| Compound | Symmetry | Method | Average DOS within approximately ±0.2 eV of the Fermi level [states/eV per atom] | Mean Fermi velocity ⟨v_F⟩ [10⁵ m/s] |
|---|---|---|---|---|
| nickel disilicide | Fm-3m, No. 225 | DFT (LDA) | 0.293 | 6.701 |